Q: What does r2SCAN give for Al4IrF15 (space group R-3c)?
A: The adsorbate bond length d(CO) is 1.134 Å.

Task: estimate the r2SCAN result for the (10-110) surface of Y4Al3Cr3F30 (space group R-3).
Answer: adsorbate bond length d(CO) 1.118 Å